tellurium disulfide (P3̄m1) was studied in HSE06+D3(BJ), where its calculated band gap equals 0.57 eV.
Within r2SCAN, Na₂CdGeSe₃Te (Cm) is found to have a calculated band gap of 0.97 eV.
Within r2SCAN, ZrSe₂O₆ (P3̄m1) (-3% biaxial strain parallel to (0001)) is found to have a calculated band gap of 4.35 eV.
AgCu₂MnSe₄ (P1) was studied in PBEsol+DMFT, where its calculated band gap equals 0.00 eV.
BaCaCdP₂ (Cmc2₁) (cell parameters taken from BaCaZnP₂) was studied in AM05, where its calculated band gap equals 0.80 eV.
Within MS1, Sc₃Ni₂Hg (P4/mmm) is found to have a calculated band gap of 0.00 eV.
Within HSE06, LiNbFeSn (F-43m) is found to have a calculated band gap of 1.23 eV.
FeBr₄ (I4̄2m) was studied in HSE06+D3(BJ), where its calculated band gap equals 0.00 eV.
Within AK13, CsNa₂VSe₄ (I4̄2m) is found to have a calculated band gap of 1.70 eV.
BeHg₃S₄ (P4̄3m) was studied in rSCAN, where its calculated band gap equals 0.71 eV.
Within r2SCAN, Cr₆Al₂GaB₆ (C2/m) (+3% biaxial strain parallel to (100), zero out-of-plane strain) is found to have a calculated band gap of 0.00 eV.
Within mBEEF, TaNbNi₂Si₂ (Pmn2₁) is found to have a calculated band gap of 0.00 eV.
Within MN12-SX, YAu₂Cu₃O₆ (C2/m) is found to have a calculated band gap of 1.56 eV.
Within HSE06, In₃Ga₄PAs₆ (R3m) is found to have a calculated band gap of 0.61 eV.
Within PBEsol, Mn₃Cu₅ (P2/m) is found to have a calculated band gap of 0.00 eV.
Within DD-RSH-CAM, Mg2SiS4 (P-3m1) is found to have a calculated band gap of 3.89 eV.